Computed values

Formula & Space group & Theory & Wavenumber of the softest optical phonon [cm-1] & Maximum zone-center phonon frequency with LO-TO splitting [cm-1] & Total bandwidth of hyperbolic dispersion [cm-1] & ω_min of the polar optical modes [cm-1] \\
\hline
NaBePdBr5 & No. 6 & r²SCAN+rVV10 & 27 & 580 & 126 & 146 \\